SiMe3(NMe2) adsorbed on bare monoclinic HfO2(-111) (molecular adsorption, coverage 0.76 nm⁻²) was studied in RPA+rSE@PBEsol//r²SCAN+rVV10 (remark: not checked against measurements), where its adsorption energy, negative when adsorption is favourable equals -1.45 eV.
CH$_{2}$CHCCH_ads on ruthenium (10$\bar{1}$5) was studied in r²SCAN+rVV10//rev-vdW-DF2 (remark: the same calculation in rev-vdW-DF2 missed its lab check), where its surface binding energy of the adsorbate, E$_{b}$ (negative if bound) equals -4.60 eV and its energy of formation from CH$_{4}$(g) and H$_{2}$(g) equals 3.03 eV.
Within optB88-vdW//rev-vdW-DF2, NH$_{3}$_ads on platinum (111) (remark: the same calculation in rev-vdW-DF2 missed its lab check) is found to have a surface binding energy of the adsorbate, E$_{b}$ (negative if bound) of -1.17 eV.
atomic N on adsorbate-free rutile TiO$_{2}$(110) (adsorbate density 0.87 nm^-2) was studied in rev-vdW-DF2//r²SCAN+rVV10 (remark: not checked against measurements; depends on the slab's thickness; at best metastable, as a reacted form is lower in r2SCAN+rVV10), where its adsorption energy, negative when adsorption is favourable equals -1.52 eV and its binding energy relative to ½ N$_{2}$ (negative = more stable than ½ N$_{2}$) equals 3.64 eV.